Computed values

- Sr2NH (R-3m), (11-20) surface, 13.2 Å film: PBEsol+D3 ionization potential 1.68 eV
- CuAsO4 (C2/c), neutral V_O defect (site 1 of 2), relative to the pure elements, supercell of 36 atoms: DFT-PBEsol formation energy 1.88 eV
- Mg3La4Ge (P4/mmm): DFT-PBEsol volume 28.6 Å³ per atom
- potassium tantalate (R-3), (10-11) facet, 13.6 Å thick: DFT-r2SCAN electron affinity 1.29 eV